Calculated properties

Hf4Co4Si7 in I4/mmm, no. 139, +3% biaxial strain in the (001) plane, other dimensions held
functional: GGA-PBE
theoretical band gap: 0.00 eV

Al7Ru2Nb3 in Fmmm, no. 69
functional: LDA+SOC
theoretical band gap: 0.00 eV